First-principles data

Q: What does optB88-vdW give for ordered In$_{0.2}$Ga$_{0.8}$As$_{0.2}$Sb$_{0.8}$ (R3m)?
A: The density of states within about 0.2 eV of the Fermi level is 0.050 states/eV per atom.

Q: What does PBE give for GePbCSn (P3m1)?
A: The density of states within about 0.2 eV of the Fermi level is 0.550 states/eV per atom and the mean Fermi velocity is 6.117 10⁵ m/s.

Task: estimate the PBE result for CsCl-type SiRu (Pm$\bar{3}$m).
Answer: density of states within about 0.2 eV of the Fermi level 0.148 states/eV per atom

Task: estimate the PBE result for In$_{2}$VCS (P$\bar{6}$m2).
Answer: density of states within about 0.2 eV of the Fermi level 0.640 states/eV per atom, spin polarisation near the Fermi level 51.09 % and largest spin moment on one atom 0.793 μB

Task: estimate the PBEsol result for fcc Ag (remark: doubtful).
Answer: density of states within about 0.2 eV of the Fermi level 0.262 states/eV per atom

Q: What does PBE give for TiNbGe$_{2}$Si$_{2}$ (C2) (+1.6% biaxial strain in the (100) plane, other dimensions held)?
A: The density of states within about 0.2 eV of the Fermi level is 0.319 states/eV per atom, the energy relative to the unstrained cell is 8.124 meV/atom and the mean in-plane stress, positive in tension is 5.242 GPa.

Q: What does r2SCAN give for Sr$_{2}$AuSbS$_{4}$ (Pmmm) (at 1.5 GPa)?
A: The density of states within about 0.2 eV of the Fermi level is 0.074 states/eV per atom.

Task: estimate the rev-vdW-DF2 result for ordered Hf$_{0.5}$Ti$_{0.5}$N (P4/mmm).
Answer: density of states within about 0.2 eV of the Fermi level 0.400 states/eV per atom and mean Fermi velocity 7.494 10⁵ m/s

Q: What does r2SCAN give for VMoN$_{2}$ (vanadium molybdenum nitride) (P$\bar{6}$m2) (-1% biaxial strain in the (0001) plane)?
A: The density of states within about 0.2 eV of the Fermi level is 0.515 states/eV per atom, the energy relative to the unstrained cell is 4.127 meV/atom and the mean in-plane stress, positive in tension is -7.166 GPa.

Q: What does PBE give for PdCdSb$_{3}$ (palladium cadmium antimonide) (I4mm) (remark: doubtful)?
A: The density of states within about 0.2 eV of the Fermi level is 0.488 states/eV per atom.

Q: What does LAK give for Cu$_{3}$Ag$_{3}$Sn$_{2}$ intermetallic (P4mm) (at 10 GPa)?
A: The density of states within about 0.2 eV of the Fermi level is 0.272 states/eV per atom.

Q: What does PBE give for hcp Ru (remark: doubtful)?
A: The density of states within about 0.2 eV of the Fermi level is 0.812 states/eV per atom.

Q: What does PBEsol give for Ir$_{5}$Ni intermetallic (P$\bar{6}$m2)?
A: The density of states within about 0.2 eV of the Fermi level is 1.257 states/eV per atom.

Task: estimate the PBE result for ordered Hf$_{0.5}$Ti$_{0.5}$Si (P2$_{1}$/m) (-2.4% uniaxial strain along [100]).
Answer: density of states within about 0.2 eV of the Fermi level 0.271 states/eV per atom, energy relative to the unstrained cell 8.213 meV/atom and uniaxial stress, positive in tension -6.779 GPa

Q: What does PBEsol give for Hf5AlSiC3 (R3m)?
A: The density of states within about 0.2 eV of the Fermi level is 0.310 states/eV per atom.

Task: estimate the PBEsol result for ordered Ta$_{1.5}$Nb$_{1.5}$Ge (R32) (+1.5% uniaxial strain along [0001]).
Answer: density of states within about 0.2 eV of the Fermi level 1.204 states/eV per atom, energy relative to the unstrained cell 1.729 meV/atom and uniaxial stress, positive in tension 2.397 GPa

Task: estimate the SCAN result for CoNiAl$_{2}$ intermetallic (Pmm2).
Answer: density of states within about 0.2 eV of the Fermi level 0.509 states/eV per atom and mean Fermi velocity 3.699 10⁵ m/s

Q: What does PBE give for HfPtGe$_{2}$ (hafnium platinum germanide) (Pmn2$_{1}$) (+2% biaxial strain in the (001) plane, other dimensions held)?
A: The density of states within about 0.2 eV of the Fermi level is 0.404 states/eV per atom, the energy relative to the unstrained cell is 11.45 meV/atom and the mean in-plane stress, positive in tension is 4.973 GPa.

Q: What does PBEsol give for Cu$_{2}$NiSn intermetallic (F$\bar{4}$3m) (at 5 GPa)?
A: The density of states within about 0.2 eV of the Fermi level is 0.378 states/eV per atom and the mean Fermi velocity is 8.542 10⁵ m/s.

Task: estimate the PBEsol result for Cr$_{3}$Ru$_{3}$P$_{2}$ (chromium ruthenium phosphide) (Pm) (-1% biaxial strain in the (010) plane).
Answer: density of states within about 0.2 eV of the Fermi level 0.797 states/eV per atom, energy relative to the unstrained cell 3.433 meV/atom and mean in-plane stress, positive in tension -4.435 GPa

Q: What does PBE give for IrNiSi$_{2}$ (iridium nickel silicide) (Pmn2$_{1}$) (-1.5% biaxial strain in the (001) plane)?
A: The density of states within about 0.2 eV of the Fermi level is 0.178 states/eV per atom, the energy relative to the unstrained cell is 6.711 meV/atom and the mean in-plane stress, positive in tension is -5.281 GPa.

Task: estimate the r2SCAN result for YRh2 (Fd-3m) (-2.25% biaxial strain in the (001) plane) (remark: doubtful: the k-mesh, or the interpolation on it, may be too coarse).
Answer: density of states within about 0.2 eV of the Fermi level 0.512 states/eV per atom

Q: What does PBEsol give for Ta3Hg (Pm-3m)?
A: The density of states within about 0.2 eV of the Fermi level is 1.175 states/eV per atom and the mean Fermi velocity is 3.931 10⁵ m/s.

Task: estimate the vdW-DF-C09 result for In$_{2}$Al$_{2}$NSb$_{3}$ (Pmm2).
Answer: density of states within about 0.2 eV of the Fermi level 0.213 states/eV per atom